{"formula": "perovskite CaTiO3 with 2 Zr for Ti in 8 formula units", "case": "one quasi-random cell, stress-free, space group P21, pseudocubic axes a ≤ b ≤ c", "xc": "r²SCAN+rVV10", "remark": "not checked against measurements; functionals give different space groups; includes local shifts around the defects", "mean Ti polar displacement ⟨ua⟩ [Å]": 0.000, "avg. Ti polar shift ∥ b [Å]": 0.000, "site-averaged Ti polar displacement δc [Å]": 0.006, "formal-charge ionic polarization [μC/cm²]": 0.2}